{"formula": "CaLa2Se3", "sg": "P-3m1, trigonal", "xc": "GGA-PBEsol", "DOS near EF (about ±0.2 eV) [states/eV per atom]": 0.461, "arithmetic mean of the Voigt and Reuss shear moduli [GPa]": 34.52, "Young's modulus E in the Hill approximation [GPa]": 88.11, "elastic stiffness constant C11 [GPa]": 108.0, "elastic stiffness constant C12 [GPa]": 35.63, "elastic stiffness constant C13 [GPa]": 52.31}
{"formula": "AgCuSn", "sg": "Cc, monoclinic", "xc": "GGA-PBEsol", "density [g/cm³]": 9.327, "⟨dNN⟩ [angstrom]": 2.776, "a [angstrom]": 8.465, "b lattice parameter [angstrom]": 4.876, "cell length c [angstrom]": 5.943, "lattice parameter β (conventional cell) [degrees]": 122.6}
{"formula": "L12 Pt3Ag", "case": "+2% uniaxial strain along [110]", "xc": "optB88-vdW", "remark": "without LO-TO splitting", "highest-frequency Γ mode without LO–TO splitting [cm-1]": 194}
{"formula": "Nb2H", "sg": "C222, orthorhombic", "xc": "SOGGA", "formation energy from the elements [eV atom⁻¹]": -0.22}
{"formula": "Ga2NAs", "sg": "P3m1", "xc": "r²SCAN", "DOS near EF (about ±0.2 eV) [states/eV per atom]": 0.110, "isotropically averaged Drude plasma energy [eV]": 2.362, "in-plane Drude plasma frequency [eV]": 2.600, "direction-averaged ρλ [10⁻¹⁶ Ω m²]": 51.38, "product of resistivity and electron mean free path in the ab plane [10⁻¹⁶ Ω m²]": 41.03}
{"formula": "Nb6InBi", "sg": "Pm-3", "xc": "GGA-PBEsol", "lowest zone-center optical phonon frequency (negative if imaginary) [cm-1]": 80.98}
{"formula": "InGa4Al2P7", "sg": "R3m, rhombohedral", "xc": "GGA-PBEsol", "electron band mass [m0]": 0.39}
{"formula": "Mg2In", "sg": "I4/mmm, tetragonal", "xc": "GGA-PBEsol", "bulk resistivity at room temperature [μΩ-cm]": 5.1}